Computed values

transition-state theory on optB88-vdW//r2SCAN+rVV10 run on a-Si2N2O with mixed termination (1.7 NH2 + 3.4 OH + 3.4 NH per nm²), reaction O-H* + Ru(EtCp)2 → O-Ru(EtCp)* + EtCpH (Ru(EtCp)2 = bis(ethylcyclopentadienyl)ruthenium) at a full inhibitor layer of (dimethylamino)trimethylsilane (bound by SiMe3(NMe2) + H* → SiC3H9* + C2H7N; 2.5 per nm²), 1.18 nm² cell, gas at 10 Pa (remark: not checked against measurements; from a constrained structure, not a true saddle; its edge-sharing tetrahedra may be unusually reactive; one patch of a glass that a learned potential made; the final products' energy is unknown; the slab has a lower form; with estimated vibrations) finished: log10 of the net rate per site in s⁻¹, ignoring competing reactions (150 °C) = -49.8, log10 of the net rate per site in s⁻¹, ignoring competing reactions (250 °C) = -40.6, log10 of the net rate per site in s⁻¹, ignoring competing reactions (350 °C) = -34.3
transition-state theory on r2SCAN+rVV10 run on amorphous Al2O3 surface bearing 7.2 OH groups per nm², reaction O-H* + MoO2(acac)2 → O-MoO2(acac)* + Hacac (MoO2(acac)2 = bis(acetylacetonato)dioxomolybdenum) at a full inhibitor layer of aniline (bound by aniline + OH* → C6H6N* + H2O; 4.5 per nm²), 1.11 nm² cell, gas at 10 Pa (remark: not checked against measurements; a surface atom is drawn up, over an unknown barrier; crowded by its periodic images; from a constrained structure, not a true saddle; one patch of a glass that a learned potential made; the final products' energy is unknown; the slab has a lower form; with estimated vibrations) finished: log10 of the net rate per site in s⁻¹, ignoring competing reactions (150 °C) = -56.0, log10 of the net rate per site in s⁻¹, ignoring competing reactions (250 °C) = -46.2, log10 of the net rate per site in s⁻¹, ignoring competing reactions (350 °C) = -39.5
transition-state theory on ωB97M-V//r2SCAN+rVV10 run on a-Si3N4 slab terminated by NH2 (4.3 nm⁻²) and NH (4.3 nm⁻²), reaction N-H* + HfCl4 → N-HfCl3* + HCl at a full inhibitor layer of phenol (bound by phenol → C6H5O* + H*; 1.7 per nm²), 1.16 nm² cell, gas at 10 Pa (remark: not checked against measurements; its edge-sharing tetrahedra may be unusually reactive; one patch of a glass that a learned potential made; the slab has a lower form; with estimated vibrations) finished: log10 of the net rate per site in s⁻¹, ignoring competing reactions (150 °C) = 4.1, log10 of the net rate per site in s⁻¹, ignoring competing reactions (250 °C) = 4.1, log10 of the net rate per site in s⁻¹, ignoring competing reactions (350 °C) = 4.1
transition-state theory on r2SCAN+rVV10 run on amorphous HfO2 surface bearing 6.7 OH groups per nm², reaction O-H* + Hf(NMe2)4 → O-Hf(NMe2)3* + HNMe2 (Hf(NMe2)4 = tetrakis(dimethylamido)hafnium) at a full inhibitor layer of 1,2,4-triazole (bound by triazole + OH* → C2H2N3* + H2O; 4.2 per nm²), less one molecule per cell,, 1.19 nm² cell, gas at 10 Pa (remark: not checked against measurements; one patch of a glass that a learned potential made; the top may be a constrained point on the way into the layer; with estimated vibrations) finished: log10 of the net rate per site in s⁻¹, ignoring competing reactions (150 °C) = -1.2, log10 of the net rate per site in s⁻¹, ignoring competing reactions (250 °C) = -2.4
transition-state theory on r2SCAN+rVV10 run on pristine W(110), reaction SiH3(NSi2H6) → SiH2(NSi2H6)* + H* at a full inhibitor layer of aniline (bound by aniline → C6H6N* + ½ H2; 2.7 per nm²), 1.48 nm² cell, gas at 10 Pa (remark: not checked against measurements; from a constrained structure, not a true saddle; the inhibitors move aside, over an unknown barrier; the rate leaves out the wait in a deeper state, so may be far too fast; the top may be a constrained point on the way into the layer; with estimated vibrations) finished: log10 of the net rate per site in s⁻¹, ignoring competing reactions (150 °C) = 2.7, log10 of the net rate per site in s⁻¹, ignoring competing reactions (250 °C) = 2.2, log10 of the net rate per site in s⁻¹, ignoring competing reactions (350 °C) = 1.9
transition-state theory on r2SCAN+rVV10 run on pristine TiN(100), reaction RuCpEt(CO)2 → Ru(C5H5)(CO)2* + Et* (RuCpEt(CO)2 = dicarbonyl(cyclopentadienyl)(ethyl)ruthenium) at a full inhibitor layer of bis(dimethylamino)dimethylsilane (bound by SiMe2(NMe2)2 → SiC4H12N* + C2H6N*; 1.1 per nm²), 1.78 nm² cell, gas at 10 Pa (remark: not checked against measurements; its electronic state is in doubt; other bonds change too; the inhibitors move aside, over an unknown barrier; the product can fall back, so it assumes a further step that takes 1 s; with estimated vibrations) finished: log10 of the net rate per site in s⁻¹, ignoring competing reactions (150 °C) = -7.7, log10 of the net rate per site in s⁻¹, ignoring competing reactions (250 °C) = -8.6, log10 of the net rate per site in s⁻¹, ignoring competing reactions (350 °C) = -9.6
transition-state theory on optB88-vdW//r2SCAN+rVV10 run on pristine Rh(111), reaction Hf(NMe2)4 → Hf(NMe2)3* + NMe2* (Hf(NMe2)4 = tetrakis(dimethylamido)hafnium) at a full inhibitor layer of butanethiol (bound by BuSH → C4H9S* + ½ H2; 7.0 per nm²), less one molecule per cell,, 0.99 nm² cell, gas at 10 Pa (remark: not checked against measurements; a surface atom is drawn up, over an unknown barrier; from a constrained structure, not a true saddle; its electronic state is in doubt; r2SCAN+rVV10's magnetism here may be an artefact; the final products' energy is unknown; the reference layer relaxed to a lower form; with estimated vibrations) finished: log10 of the net rate per site in s⁻¹, ignoring competing reactions (150 °C) = -68.8, log10 of the net rate per site in s⁻¹, ignoring competing reactions (250 °C) = -56.9, log10 of the net rate per site in s⁻¹, ignoring competing reactions (350 °C) = -48.9
transition-state theory on optB88-vdW//r2SCAN+rVV10 run on methylated a-SiO2 slab modeling SiOCH, bearing 2.8 Si-CH3 groups and 1.4 OH groups per nm², reaction O-[C3H9Si]* + Si(NCO)4 → O-Si(NCO)3* + [C3H9Si]NCO at a full inhibitor layer of (dimethylamino)trimethylsilane (bound by SiMe3(NMe2) + H* → SiC3H9* + C2H7N; 0.7 per nm²), 1.45 nm² cell, gas at 10 Pa (remark: not checked against measurements; one patch of a glass that a learned potential made; the slab may have a lower form; with estimated vibrations) finished: log10 of the net rate per site in s⁻¹, ignoring competing reactions (150 °C) = -20.7, log10 of the net rate per site in s⁻¹, ignoring competing reactions (250 °C) = -17.2, log10 of the net rate per site in s⁻¹, ignoring competing reactions (350 °C) = -14.9
transition-state theory on HSE06-D3(BJ)//r2SCAN+rVV10 run on Si(100)-(2×1), with one NH2 and one H on each dimer, and every NH2 on the same side of the row, reaction [C4H9S]* + Ru(EtCp)2 → EtCp* + [C4H9S]Ru(EtCp) (Ru(EtCp)2 = bis(ethylcyclopentadienyl)ruthenium) at a full inhibitor layer of butanethiol (bound by BuSH + NH2* → C4H9S* + NH3; 3.4 per nm²), 1.18 nm² cell, gas at 10 Pa (remark: not checked against measurements; from a constrained structure, not a true saddle; the final products' energy is unknown; with estimated vibrations) finished: log10 of the net rate per site in s⁻¹, ignoring competing reactions (150 °C) = -58.7, log10 of the net rate per site in s⁻¹, ignoring competing reactions (250 °C) = -48.1, log10 of the net rate per site in s⁻¹, ignoring competing reactions (350 °C) = -40.9
transition-state theory on optB88-vdW//r2SCAN+rVV10 run on pristine Ru(0001), reaction Ru(tmm)(CO)3 → Ru(tmm)(CO)3* (between the inhibitors; Ru(tmm)(CO)3 = tricarbonyl(trimethylenemethane)ruthenium) at a full inhibitor layer of (dimethylamino)dimethyl(octyl)silane (bound by SiMe2(nOct)(NMe2) → SiC12H28N* + ½ H2; 1.9 per nm²), 1.57 nm² cell, gas at 10 Pa (remark: not checked against measurements; from a constrained structure, not a true saddle; the top may be a constrained point on the way into the layer; with estimated vibrations) finished: log10 of the net rate per site in s⁻¹, ignoring competing reactions (150 °C) = 4.2, log10 of the net rate per site in s⁻¹, ignoring competing reactions (250 °C) = 3.9, log10 of the net rate per site in s⁻¹, ignoring competing reactions (350 °C) = 3.2
transition-state theory on optB88-vdW//r2SCAN+rVV10 run on pristine Mo(110), reaction C8H17S* + H2 → OctSH + H* at a full inhibitor layer of 1-octanethiol (bound by OctSH → C8H17S* + ½ H2; 5.9 per nm²), 1.54 nm² cell, gas at 10 Pa (remark: r2SCAN+rVV10 missed its lab check on layers' densities and losses; a higher saddle may lie on the way) finished: log10 of the net rate per site in s⁻¹, ignoring competing reactions (150 °C) = -27.2, log10 of the net rate per site in s⁻¹, ignoring competing reactions (250 °C) = -19.6, log10 of the net rate per site in s⁻¹, ignoring competing reactions (350 °C) = -14.8, log10 of the net rate per site in s⁻¹, ignoring competing reactions (450 °C) = -11.4
transition-state theory on rev-vdW-DF2//r2SCAN+rVV10 run on pristine Cu(110), reaction MoO2Cl2 → MoO2Cl* + Cl* at a full inhibitor layer of butanethiol (bound by BuSH → C4H9S* + ½ H2; 5.6 per nm²), 1.08 nm² cell, gas at 10 Pa (remark: not checked against measurements; from a constrained structure, not a true saddle; the inhibitors move aside, over an unknown barrier; the product can fall back, so it assumes a further step that takes 1 s; the top may be a constrained point on the way into the layer; with estimated vibrations) finished: log10 of the net rate per site in s⁻¹, ignoring competing reactions (250 °C) = -19.0, log10 of the net rate per site in s⁻¹, ignoring competing reactions (400 °C) = -14.9, log10 of the net rate per site in s⁻¹, ignoring competing reactions (550 °C) = -13.8
transition-state theory on rev-vdW-DF2//r2SCAN+rVV10 run on pristine TiC(100), reaction Hf(NMe2)4 → C8H23HfN4* + H* (by C-H scission; Hf(NMe2)4 = tetrakis(dimethylamido)hafnium), 1.21 nm² cell, gas at 10 Pa (remark: this method missed its lab check on sticking probabilities; the product can fall back, so it assumes a further step that takes 1 s) finished: log10 of the net rate per site in s⁻¹, ignoring competing reactions (150 °C) = -6.2, log10 of the net rate per site in s⁻¹, ignoring competing reactions (250 °C) = -4.8, log10 of the net rate per site in s⁻¹, ignoring competing reactions (350 °C) = -5.8, log10 of the net rate per site in s⁻¹, ignoring competing reactions (450 °C) = -7.5
transition-state theory on HSE06-D3(BJ)//r2SCAN+rVV10 run on wurtzite CoO(0001) with 5.7 bridging OH per nm² (a model of cobalt's native oxide), reaction [C4H9S]* + Ru(tmm)(CO)3 → [C4H9S]Ru(tmm)(CO)2* + CO (Ru(tmm)(CO)3 = tricarbonyl(trimethylenemethane)ruthenium) at a full inhibitor layer of butanethiol (bound by BuSH + OH* → C4H9S* + H2O; 5.7 per nm²), less one molecule per cell,, 1.40 nm² cell, gas at 10 Pa (remark: not checked against measurements; from a constrained structure, not a true saddle; the final products' energy is unknown; with estimated vibrations) finished: log10 of the net rate per site in s⁻¹, ignoring competing reactions (150 °C) = -49.1, log10 of the net rate per site in s⁻¹, ignoring competing reactions (250 °C) = -39.8, log10 of the net rate per site in s⁻¹, ignoring competing reactions (350 °C) = -33.5
transition-state theory on r2SCAN+rVV10 run on bare Ta(110), reaction SiMe3(NMe2) → SiMe3* + NMe2* (SiMe3(NMe2) = (dimethylamino)trimethylsilane), 1.23 nm² cell, gas at 10 Pa (remark: this method missed its lab check on sticking probabilities; a higher saddle may lie on the way; an unconfirmed saddle; crowded by its periodic images; the product can fall back, so it assumes a further step that takes 1 s; with estimated vibrations) finished: log10 of the net rate per site in s⁻¹, ignoring competing reactions (150 °C) = 4.3, log10 of the net rate per site in s⁻¹, ignoring competing reactions (250 °C) = 3.5, log10 of the net rate per site in s⁻¹, ignoring competing reactions (350 °C) = 2.4, log10 of the net rate per site in s⁻¹, ignoring competing reactions (450 °C) = 1.1
transition-state theory on rev-vdW-DF2//r2SCAN+rVV10 run on bare cubic TaN(100), distorted, reaction [C6H6N]* + Ta(NMe2)5 → NMe2* + [C6H6N]Ta(NMe2)4* (Ta(NMe2)5 = pentakis(dimethylamido)tantalum) at a full inhibitor layer of aniline (bound by aniline → C6H6N* + ½ H2; 3.9 per nm²), 1.54 nm² cell, gas at 10 Pa (remark: not checked against measurements; from a constrained structure, not a true saddle; its electronic state is in doubt; the final products' energy is unknown; the ideal slab's distortion is peculiar to this cell; with estimated vibrations) finished: log10 of the net rate per site in s⁻¹, ignoring competing reactions (150 °C) = -94.0, log10 of the net rate per site in s⁻¹, ignoring competing reactions (250 °C) = -77.2, log10 of the net rate per site in s⁻¹, ignoring competing reactions (350 °C) = -65.7
transition-state theory on r2SCAN+rVV10 run on hydroxylated hexagonal La2O3(0001), with 10.0 OH per nm², reaction Ru(tmm)(CO)3 → Ru(tmm)(CO)2* + CO (Ru(tmm)(CO)3 = tricarbonyl(trimethylenemethane)ruthenium) at a full inhibitor layer of aniline (bound by aniline + OH* → C6H6N* + H2O; 3.3 per nm²), less one molecule per cell,, 1.20 nm² cell, gas at 10 Pa (remark: not checked against measurements; the slab has a lower form; the surface has many forms, and lower ones may exist; with estimated vibrations) finished: log10 of the net rate per site in s⁻¹, ignoring competing reactions (150 °C) = -15.4, log10 of the net rate per site in s⁻¹, ignoring competing reactions (250 °C) = -12.7, log10 of the net rate per site in s⁻¹, ignoring competing reactions (350 °C) = -10.9
transition-state theory on rev-vdW-DF2//r2SCAN+rVV10 run on amorphous MoO3 with 4.1 OH per nm² (a model of molybdenum's native oxide), carrying the product of Ru(chd)(CO)3 → Ru(chd)(CO)2* + CO, reaction Ru(chd)(CO)2* + H2 → Ru(chd)(CO)2(H2) (which leaves the surface), 1.46 nm² cell, gas at 10 Pa (remark: not checked against measurements; a spin crossing wasn't calculated; its electronic state is in doubt; no saddle was found; one patch of a glass that a learned potential made; the barrier from the intact adsorbed state is unknown; the precursor's own reaction is doubtful) finished: log10 of the net rate per site in s⁻¹, ignoring competing reactions (150 °C) = -6.0, log10 of the net rate per site in s⁻¹, ignoring competing reactions (250 °C) = -3.3, log10 of the net rate per site in s⁻¹, ignoring competing reactions (350 °C) = -1.5, log10 of the net rate per site in s⁻¹, ignoring competing reactions (450 °C) = -0.3
transition-state theory on ωB97M-V//r2SCAN+rVV10 run on hydroxylated m-ZrO2(-111) with 4.5 × 10¹⁴ bridging OH/cm², reaction O-H* + HfCl4 → O-HfCl3* + HCl at a full inhibitor layer of acetic acid (bound by AcOH + OH* → C2H3O2* + H2O; 4.5 per nm²), less one molecule per cell,, 1.33 nm² cell, gas at 10 Pa (remark: not checked against measurements; with estimated vibrations) finished: log10 of the net rate per site in s⁻¹, ignoring competing reactions (150 °C) = 1.3, log10 of the net rate per site in s⁻¹, ignoring competing reactions (250 °C) = 3.8, log10 of the net rate per site in s⁻¹, ignoring competing reactions (350 °C) = 4.1
transition-state theory on optB88-vdW//r2SCAN+rVV10 run on W native oxide, modeled as a-WO3 with 4.1 OH/nm², reaction [C2H5O]* + MoCl5 → Cl* + [C2H5O]MoCl4 at a full inhibitor layer of ethanol (bound by EtOH + OH* → C2H5O* + H2O; 3.4 per nm²), 1.46 nm² cell, gas at 10 Pa (remark: not checked against measurements; a higher saddle may lie on the way; an unconfirmed saddle; one patch of a glass that a learned potential made; with estimated vibrations) finished: log10 of the net rate per site in s⁻¹, ignoring competing reactions (250 °C) = -7.6, log10 of the net rate per site in s⁻¹, ignoring competing reactions (400 °C) = -6.0, log10 of the net rate per site in s⁻¹, ignoring competing reactions (550 °C) = -4.9
transition-state theory on HSE06-D3(BJ)//r2SCAN+rVV10 run on hydroxylated rutile SnO2 (110) slab with 4.7 terminal OH/nm² and 4.7 bridging OH/nm², reaction O-H* + HfCp(NMe2)3 → O-Hf(C5H5)(NMe2)2* + HNMe2 (HfCp(NMe2)3 = (cyclopentadienyl)tris(dimethylamido)hafnium), 1.29 nm² cell, gas at 10 Pa (remark: r2SCAN+rVV10 missed its lab check on sticking probabilities; an electron probably moves on adsorption; an upper limit; no saddle was found; sensitive to the slab's thickness) finished: log10 of the net rate per site in s⁻¹, ignoring competing reactions (150 °C) = 4.1, log10 of the net rate per site in s⁻¹, ignoring competing reactions (250 °C) = 4.1, log10 of the net rate per site in s⁻¹, ignoring competing reactions (350 °C) = 4.0, log10 of the net rate per site in s⁻¹, ignoring competing reactions (450 °C) = 4.0